First-principles data

## rhombohedral LaYAlGaO$_6$ in R3, no. 146, -1.5% (0001) biaxial strain
GGA-PBE results
ε$_{zz}$ (z normal to the (0001) plane): 0.941 %

## rhombohedral Hf$_3$Nb$_2$CN$_4$ in R-3m, no. 166
PET-OMAD-S (machine-learned potential) results
min. optical phonon freq. at Γ (imag. as negative): 86.22 1/cm

## ScCrC2 in P63/mmc
PET-OMat-S (machine-learned potential) results
average volume per atom: 10.3 Å³ per atom

## monoclinic PdAg$_3$Cu$_2$Sn$_2$ in Pm, no. 6
GGA-PBE results
D(E) averaged from about 0.2 eV below to about 0.2 eV above E$_F$: 0.305 states/eV per atom

## AlVSi2S2 in P4mm
SevenNet-l3i5 (machine-learned potential) results
min. optical phonon freq. at Γ (imag. as negative): 113.0 1/cm

## WSe3 in P4/ncc
AM05 results
remark: doubtful: it includes the strain energy of another functional's geometry
ΔE$_f$: -0.06 eV/atom

## rock-salt LaS in Fm-3m, no. 225
DFT-LDA results
D(E) averaged from about 0.2 eV below to about 0.2 eV above E$_F$: 0.534 states/eV per atom
mean Fermi velocity ⟨v$_F$⟩: 7.353 10⁵ m/s

## orthorhombic Pb$_2$ZrSnO$_6$ in Pmm2, no. 25
GGA-PBEsol results
average volume per atom: 14.1 Å³ per atom

## rock-salt TaC, -1% uniaxial deformation along [111]
GGA-PBEsol results
D(E) averaged from about 0.2 eV below to about 0.2 eV above E$_F$: 0.309 states/eV per atom
mean Fermi velocity ⟨v$_F$⟩: 9.623 10⁵ m/s
strain energy: 1.489 meV per atom
σ (uniaxial, tension positive): -4.339 GPa

## trigonal CaGaGeH in P3m1, no. 156
GGA-PBE results
min. optical phonon freq. at Γ (imag. as negative): 133.4 1/cm

## Ag3In4 in I4/mmm, -1.5% uniaxial strain along [001]
r²SCAN results
average Poisson strain: 0.679 %

## orthorhombic GaAlAsSb in Pmm2, no. 25
GGA-PBE results
min. optical phonon freq. at Γ (imag. as negative): 65.34 1/cm

## tetragonal PbCuO$_2$ in P4/mmm, no. 123
MACE-MPA-0 (machine-learned potential) results
elastic constant C$_{44}$: 21.96 GPa
Voigt-Reuss-Hill Poisson ratio ν$_{VRH}$: 0.340
speed of sound (longitudinal, polycrystalline): 4.159 km s⁻¹
transverse sound velocity v$_t$ of the polycrystalline aggregate: 2.050 km s⁻¹
Debye temperature Θ$_D$ from the average sound velocity: 282.9 K

## IrMnO4 in Cmmm
WC results
remark: not the ground state
D(E) averaged from about 0.2 eV below to about 0.2 eV above E$_F$: 0.516 states/eV per atom
spin polarisation of the electronic states near the Fermi level: 27.11 %
maximum atom-resolved spin moment: 2.196 μB

## cubic Li$_3$VTe$_4$ in Pm-3m, no. 221
LAK results
net spin moment: 0.56 Bohr magnetons per atom

## Pb2TiMnO6 in P4/mmm, +2% biaxial strain in the (001) plane
r²SCAN results
net spin moment: 0.30 Bohr magnetons per atom

## hexagonal Ti$_4$CoAlN$_2$ in P-6m2, no. 187, +3% uniaxial deformation along [0001]
r²SCAN results
average Poisson strain: -0.626 %

## L12 Ni3Fe in Pm-3m
DFT-LDA results
net spin moment: 1.15 Bohr magnetons per atom
measured: saturation moment per atom 1.22 μB (single crystal, 300 K, atomically ordered, volume magnetization)

## GaN, 2D sheet
HSE results
conduction band minimum below the vacuum level: 2.51 eV

## SrAl2ZrO6 in R32, at 8 GPa
rigid-ion Morse (force field) results
average volume per atom: 10.0 Å³ per atom

## wurtzite AlP in P6$_3$mc, no. 186
GFN1-xTB (tight binding) results
G$_H$: 37.13 GPa
Hill-averaged Young's modulus: 94.41 GPa
ΔE relative to the ZB phase: 4.18 meV per atom
Voigt-Reuss-Hill Poisson ratio ν$_{VRH}$: 0.271
Vickers hardness predicted by an empirical model: 5.607 GPa
speed of sound (longitudinal, polycrystalline): 7.274 km s⁻¹
measured: AlP (zincblende, F-43m): Knoop hardness 500 kgf/mm² (300 K)

## B2 FeRh in Pm-3m, no. 221
CHGNet 0.3.0 (machine-learned potential) results
remark: without LO-TO splitting
highest phonon wavenumber at q = 0 (without LO–TO splitting): 105 1/cm

## trigonal IrCo$_2$Ni in P3m1, no. 156, +0.5% uniaxial deformation along [1-100]
GGA-PBE results
D(E) averaged from about 0.2 eV below to about 0.2 eV above E$_F$: 1.311 states/eV per atom
spin polarisation of the electronic states near the Fermi level: -24.64 %
maximum atom-resolved spin moment: 1.744 μB
strain energy: 0.288 meV per atom
σ (uniaxial, tension positive): 1.550 GPa

## Si2CGe in P3m1
r²SCAN results
D(E) averaged from about 0.2 eV below to about 0.2 eV above E$_F$: 0.162 states/eV per atom

## rhombohedral Cr$_2$PCl in R3m, no. 160, in the Mg$_2$PCl lattice
rev-vdW-DF2 results
net spin moment: 2.00 Bohr magnetons per atom

## trigonal GeSi$_3$C$_3$Sn in P3m1, no. 156, (11-20)-plane biaxial strain: +2.4%, cell clamped out of plane
DFT-LDA results
D(E) averaged from about 0.2 eV below to about 0.2 eV above E$_F$: 0.140 states/eV per atom
strain energy: 17.96 meV per atom
⟨σ$_∥$⟩ (tension positive): 8.404 GPa

## monoclinic Sn$_2$GeSiO$_8$ in P2/m, no. 10, -3% (001) biaxial strain
GGA-PBEsol results
static ε$_r$: 12.6

## orthorhombic FeCoF$_4$ in Cmmm, no. 65
HSEsol results
maximum atom-resolved spin moment: 3.724 μB

## cubic Mg$_{23}$Eu$_6$B in Fm-3m, no. 225
PBE+U results
maximum atom-resolved spin moment: 6.780 μB

## IrLi3N in Pm-3m
GGA-PBEsol results
D(E) averaged from about 0.2 eV below to about 0.2 eV above E$_F$: 0.853 states/eV per atom
spin polarisation of the electronic states near the Fermi level: -52.51 %
maximum atom-resolved spin moment: 0.945 μB

## orthorhombic ZrTi$_3$Si$_4$ in Pmmm, no. 47
GGA-PBE results
D(E) averaged from about 0.2 eV below to about 0.2 eV above E$_F$: 0.551 states/eV per atom

## orthorhombic In$_3$Ga$_2$P$_3$As$_2$ in Imm2, no. 44, +1.5% (010) biaxial strain
DFT-LDA results
remark: doubtful: the gap is so narrow that the bands may be crossed or inverted
calculated minimum direct energy gap: 0.121 eV